First-principles data

Within r²SCAN, Ti2AlN [R3m] is found to have a √⟨u²⟩ per Cartesian component for Ti at 0 K of 0.037 Å, a √⟨u²⟩ per Cartesian component for Al at 0 K of 0.053 Å and a √⟨u²⟩ per Cartesian component for N at 0 K of 0.049 Å.
hexagonal GeSb2Te4 [R-3m] was studied in r²SCAN+rVV10, where its √⟨u²⟩ per Cartesian component for Ge at 0 K equals 0.054 Å, its √⟨u²⟩ per Cartesian component for Sb at 0 K equals 0.044 Å and its √⟨u²⟩ per Cartesian component for Te at 0 K equals 0.040 Å.
Within r²SCAN, BaSO4 [Pnma] is found to have a √⟨u²⟩ per Cartesian component for Ba at 0 K of 0.040 Å, a √⟨u²⟩ per Cartesian component for S at 0 K of 0.045 Å and a √⟨u²⟩ per Cartesian component for O at 0 K of 0.067 Å.
La2Pt2O7 [Fd-3m, No. 227] was studied in r²SCAN, where its √⟨u²⟩ per Cartesian component for La at 0 K equals 0.033 Å, its √⟨u²⟩ per Cartesian component for Pt at 0 K equals 0.025 Å and its √⟨u²⟩ per Cartesian component for O at 0 K equals 0.054 Å.
Within r²SCAN+U, CaZnNiF6 [P4_2nm, No. 102] is found to have a √⟨u²⟩ per Cartesian component for Ca at 0 K of 0.049 Å, a √⟨u²⟩ per Cartesian component for Zn at 0 K of 0.043 Å, a √⟨u²⟩ per Cartesian component for Ni at 0 K of 0.041 Å and a √⟨u²⟩ per Cartesian component for F at 0 K of 0.065 Å.
BaBiSbO6 [P-31c] was studied in r²SCAN, where its √⟨u²⟩ per Cartesian component for Ba at 0 K equals 0.040 Å, its √⟨u²⟩ per Cartesian component for Bi at 0 K equals 0.029 Å, its √⟨u²⟩ per Cartesian component for Sb at 0 K equals 0.032 Å and its √⟨u²⟩ per Cartesian component for O at 0 K equals 0.059 Å.
ordered CrSe0.5S1.5 [P3m1, No. 156] was studied in r²SCAN+rVV10, where its √⟨u²⟩ per Cartesian component for Cr at 0 K equals 0.040 Å, its √⟨u²⟩ per Cartesian component for Se at 0 K equals 0.040 Å and its √⟨u²⟩ per Cartesian component for S at 0 K equals 0.048 Å.
Na3Al(HPO4)(PO4)(OH) [C2/m] was studied in r²SCAN, where its √⟨u²⟩ per Cartesian component for Na at 0 K equals 0.072 Å, its √⟨u²⟩ per Cartesian component for Al at 0 K equals 0.045 Å, its √⟨u²⟩ per Cartesian component for H at 0 K equals 0.132 Å, its √⟨u²⟩ per Cartesian component for P at 0 K equals 0.041 Å and its √⟨u²⟩ per Cartesian component for O at 0 K equals 0.059 Å.
ZrSiTe (zirconium silicon telluride) [P4/nmm, No. 129] was studied in r²SCAN+rVV10, where its √⟨u²⟩ per Cartesian component for Zr at 0 K equals 0.034 Å, its √⟨u²⟩ per Cartesian component for Si at 0 K equals 0.049 Å and its √⟨u²⟩ per Cartesian component for Te at 0 K equals 0.035 Å.
Within r²SCAN, ordered Mg0.5Hg0.5S [P3m1, No. 156] is found to have a √⟨u²⟩ per Cartesian component for Mg at 0 K of 0.061 Å, a √⟨u²⟩ per Cartesian component for Hg at 0 K of 0.047 Å and a √⟨u²⟩ per Cartesian component for S at 0 K of 0.055 Å.
Within r²SCAN+U, scheelite-type UGeO4 is found to have a √⟨u²⟩ per Cartesian component for U at 0 K of 0.026 Å, a √⟨u²⟩ per Cartesian component for Ge at 0 K of 0.034 Å and a √⟨u²⟩ per Cartesian component for O at 0 K of 0.056 Å.
Within r²SCAN+U, Mn2CrSbO6 [P2_1/c, No. 14] is found to have a √⟨u²⟩ per Cartesian component for Mn at 0 K of 0.045 Å, a √⟨u²⟩ per Cartesian component for Cr at 0 K of 0.036 Å, a √⟨u²⟩ per Cartesian component for Sb at 0 K of 0.028 Å and a √⟨u²⟩ per Cartesian component for O at 0 K of 0.056 Å.